Simulation summary

When CoPtNi2Si4 (P21/m) is calculated with PBEsol, the formation enthalpy is -0.64 eV per atom.
When O1-NiO2 (P-3m1) is calculated with vdW-DF, the formation enthalpy is -0.83 eV per atom.
When CoNi2Fe (P4/mmm) is calculated with PBE, the formation enthalpy is -0.07 eV per atom.
When Zr2Pt2SiGe3 (Pmm2) is calculated with LDA, the formation enthalpy is -0.67 eV per atom.
We ran MACE-MPA-0 (machine-learned potential) on SiO2 (P6222) and found that its formation enthalpy is -2.97 eV per atom. Measurements on SiO2 (phase not stated) find a formation enthalpy of -910.9 kJ/mol, or -3.147 eV/atom (298.15 K, solid).
When WMo2ReS8 (Pm) is calculated with PBE+D3(BJ), the formation enthalpy is -0.85 eV per atom.
When Ti4TaNb2Al9 (Pmmm) is calculated with PBE (remark: doubtful: it includes the strain energy of another functional's geometry), the formation enthalpy is -0.33 eV per atom.
We ran PBE on Ga5AlN4P2 (Cm) and found that its formation enthalpy is -0.37 eV per atom.
When Ti3F6Br2Cl4 (C2/m) is calculated with PW91 (remark: doubtful: it includes the strain energy of another functional's geometry), the formation enthalpy is -2.42 eV per atom.
When Hf4Se7Te (Pm) is calculated with LDA (remark: doubtful: it includes the strain energy of another functional's geometry), the formation enthalpy is -1.25 eV per atom.
We ran PBE on Ca2N (R-3m) and found that its formation enthalpy is -0.73 eV per atom.
When Rb2N2O3Se3 (Pm) is calculated with SevenNet-l3i5 (machine-learned potential), the formation enthalpy is -0.45 eV per atom.